First-principles data

Within DFT (PBE), CsRbSn2Cl6 (space group P4/mmm, #123) is found to have a calculated direct band gap of 0.662 eV.
Within SevenNet-0 (machine-learned potential), Ba2ZrPbO6 (space group P4/mmm, #123) (+1% uniaxial strain along [001]) is found to have an E_strain of 0.979 meV atom⁻¹ and a tension-positive uniaxial stress of 1.942 GPa.
Pb3HgVP4 (space group P-43m, #215) (at 8 GPa) was studied in MACE-MPA-0 (machine-learned potential), where its atomic volume equals 24.1 Å³/atom.
ZrSnSSe3 (space group P3m1, #156) (+2.4% biaxial strain in the (0001) plane, other dimensions held) was studied in SevenNet-l3i5+D3(BJ) (machine-learned potential), where its E_strain equals 11.04 meV atom⁻¹ and its mean in-plane stress σ_∥ (positive = tensile) equals 2.815 GPa.
Within HSE06@PBE, Cd3MgSe3Te (space group P3m1, #156) is found to have a calculated band gap of 1.45 eV.
Within DFT (PBE), moissanite-6H (SiC) (remark: doubtful: it includes the strain energy of another functional's geometry) is found to have a ΔE (vs. R3m phase) of -0.82 meV atom⁻¹.
Within rigid-ion Morse (force field), MgZn5O6 (space group Cm, #8) (-1.5% biaxial strain in the (001) plane) is found to have an E_strain of 2.820 meV atom⁻¹ and a mean in-plane stress σ_∥ (positive = tensile) of -2.603 GPa.
Within DFT (PBE), PtCoSi (space group F-43m, #216) is found to have a volumetric mass density of 11.20 g cm⁻³, a ⟨d_NN⟩ of 2.386 Å, a lattice constant a of 5.510 Å and a ⟨d⟩ from the Co site to its 4 NNs of 2.386 Å.